First-principles data

Crystal, Case, Method, Mean length of its Hf-O bonds to the surface before the kick [Å], pre-recoil Hf–Cl bond distance between the kicked species and the surface [Å], pre-recoil Cl–Hf bond distance between the kicked species and the surface [Å], Hf-Cl bond length within the group before the kick [Å], pre-recoil total Bader charge of the fragment [e], Bader effective charge of the struck hafnium atom before momentum transfer [e]
"HfO₂(-111) in its monoclinic phase, terminated by 2.3 terminal and 2.3 bridging OH per square nanometre, with OH then replaced by Cl at a density of 3.1 per square nanometre", "recoil ejection of HfCl from the surface, collective outward-normal kick to HfCl including bridging ligands, 6 Hf-O, 1 Hf-Cl and 1 Cl-Hf surface bonds, Hf 2.51 Å below the highest atom, 1.31 nm² cell, 0 K", r2SCAN, 2.13, 3.45, 2.54, 2.64, 1.92, 2.60